scheelite-type W2BiNaO8 (I-4, no. 82) by r2SCAN shifted to the HSE06 gap -> refractive index n (λ → ∞) 2.15, high-frequency relative permittivity 4.61, index of refraction n for 589 nm light 2.21, birefringence Δn at long wavelengths 0.067, birefringence (λ = 589 nm) 0.080, V_d 25
monoclinic Ho2CeRb3S6 (C2/m, no. 12) by r2SCAN+rVV10 shifted to the HSE06 gap -> refractive index n (λ → ∞) 2.00, high-frequency relative permittivity 3.99, index of refraction n for 589 nm light 2.05, birefringence Δn at long wavelengths 0.075, birefringence (λ = 589 nm) 0.086, V_d 27
rhombohedral SnPo (R3m, no. 160) by r2SCAN+rVV10 shifted to the HSE06 gap -> refractive index n (λ → ∞) 8.22, high-frequency relative permittivity 67.6, index of refraction n for 589 nm light 2.95, birefringence Δn at long wavelengths 0.124, birefringence (λ = 589 nm) 0.463, direct optical absorption onset E_onset at 1 μm⁻¹ 0.22 eV
monoclinic AuCsSe2S (C2/c, no. 15) by r2SCAN+rVV10 shifted to the HSE06 gap -> refractive index n (λ → ∞) 2.49, high-frequency relative permittivity 6.22, index of refraction n for 589 nm light 2.81, birefringence Δn at long wavelengths 0.280, birefringence (λ = 589 nm) 0.377, direct optical absorption onset E_onset at 1 μm⁻¹ 2.35 eV